Calculated properties

## N-doped amorphous In-Ga-O (one N_O, In:Ga = 2:1), mean over sites
HSE06 results
remark: a learned potential made the glass; not checked against measurements, and a related check on crystals missed; a single hole may be bound too weakly
correlation energy U: -0.06 eV

## an O vacancy in amorphous In-Ga oxide (In:Ga = 1:5), 180-atom sample no. 7
HISS results
remark: a learned potential made the glass; not checked against measurements
long-range migration barrier from the lowest-energy site, charge state +2: 1.27 eV

## amorphous InZnO_x (In/Zn = 1/1), O atom (bonded to 4 In; 3.59 Å from the defect) at interstitial H (charge -1; as H on metal; nearest metals Zn at 1.7 Å, In at 1.8 Å, Zn at 2.7 Å, Zn at 2.8 Å and Zn at 2.8 Å)
r2SCAN results
remark: such values missed their lab check; a learned potential made the glass; usually not the lowest form at this charge
¹⁷O quadrupole coupling constant (C_Q): 2.56 MHz
ηQ: 0.75

## GaInO4Zn (R3m), Mg_Zn
r2SCAN results
Bader charge on Mg for defect charge state q = 0: 1.75 e

## Si(100)-(2×1), with one H on each dimer atom, after replacing 3.4 H per nm² by F, 1.18 nm² cell
r2SCAN+rVV10 results
mean net atomic charge (Bader) before modification, surface Si that gains 1 added F neighbours: 0.68 e
mean net atomic charge (Bader) after modification, surface Si with 1 added F neighbors: 0.83 e
mean d(Si–Si) of intact back bonds, pre-modification, surface Si receiving 1 added F: 2.373 angstrom
mean d(Si–Si) of intact back bonds, post-modification, surface Si with 1 added F: 2.375 angstrom

## gas-phase reaction Ca(OtBu)2 → Ca(OH)(OtBu) + Me2C=CH2
PBE0-D3(BJ) results
remark: not checked against measurements
enthalpy change of the reaction at 298 K: 68.7 kJ/mol
ΔS_rxn at 298 K and 1 bar: 171 J/(mol K)

## Cl at the coincidence interface of Rh(111) with Ta-terminated WC-type TaN(0001), substituting on the most open Rh site, one solute atom per 1.00 nm², matched at 16:13 surface cells, rotated by 13.9°, TaN strained by 1.5% and 1.5%
r2SCAN results
remark: not checked against measurements; an idealized interface, with no sites tried inside the TaN
dopant or impurity segregation energy, bulk Rh substitutional site as zero (negative if trapped): -0.37 eV

## Mo(CO)2 adsorbed on the Mo (111) facet
RPBE//rev-vdW-DF2 results
remark: the same calculation in rev-vdW-DF2 missed its lab check
E_f (vs. Mo(s), CH4(g), H2O(g), H2(g)): 2.94 eV

## dissociative electron capture by gaseous GeH2Cl2 to give GeHCl2 + H⁻
r2SCAN-D4//ωB97X-D3(BJ) results
remark: not checked against measurements
thermochemical onset at 0 K: 2.58 eV

## shorted metal-ferroelectric-metal structure of Pca2_1 ZrO2(001) with Pd(111) as top and bottom electrodes, 8 cation planes thick, fcc Pd strained to fit the film, abrupt single-domain model, polarization counted from cubic fluorite
r2SCAN+rVV10 results
remark: not checked against measurements; the electrode is strained by up to 5.9%
zero-field Pz of the mid-film structure (cubic fluorite reference): 60.9 μC cm⁻²
electric displacement field (D) at the film midplane: 61.8 μC cm⁻²
out-of-plane strain ε33 at the film's midplane (reference: bulk at the same in-plane lattice): -0.4 %

## short-circuited TiN(111)/Zn0.67Mg0.33O(0001)/TiN(111) capacitor with a wurtzite film and Ti-terminated electrodes, 8 cation planes thick, ordered alloy with zigzag chains of the rarer cation, rock-salt TiN strained to fit the film, single domain
r2SCAN+rVV10 results
remark: not checked against measurements; the electrode is strained by up to 6.1%; an interface reacted
out-of-plane strain ε33 at the film's midplane (reference: bulk at the same in-plane lattice): 0.5 %

## gas-phase reaction HfEt2 → HfEt + Et
ωB97M(2)//PBE0-D3(BJ) results
remark: not checked against measurements
bond strength as the dissociation enthalpy at T = 298 K: 283.4 kJ/mol